Task: estimate the WC result for K2BaGeO4 (I-4, No. 82).
Answer: calculated energy band gap 2.92 eV